[r2SCAN+rVV10] Ag1 Bi1 Ca1(10-12) (space group P6_3mc), terminated by half a plane of Ag over Bi and 2 Ca: vacuum work function = 3.20 eV
[r2SCAN meta-GGA] Dy1 P1(1 1 0) (space group Fm-3m), terminated by half a plane of Dy1 P1 over Dy1 P1: vacuum work function = 4.09 eV
[r2SCAN meta-GGA] In5 Ti2(1 1 0) (space group P4/mbm), terminated by 2 In (out of TiIn2) over Ti (out of TiIn2) and 2 In: vacuum work function = 4.31 eV
[r2SCAN meta-GGA] Ca3 Pt4 Si4(0 1 0) (space group Immm), terminated by Ca3 Pt4 Si4 over Ca3 Pt4 Si4: vacuum work function = 3.88 eV